formula	system	theory	remark	C_Q (e²qQ/h) of ¹⁷O [MHz]	asymmetry η_Q of the quadrupole coupling tensor
amorphous InGaZnO4	O atom (bonded to 4 In; 3.36 Å from the defect) at interstitial H (charge -1; as a hydroxyl; nearest metals Zn at 2.3 Å, In at 2.4 Å, Zn at 2.4 Å, Zn at 2.5 Å and Zn at 2.8 Å)	r2SCAN	such values missed their lab check; a learned potential made the glass; it may ionize in a larger cell; metals trap two of the electrons, and in HSE06 such forms are almost never as stable as charge +1; includes a lasting rearrangement of the glass	2.31	0.37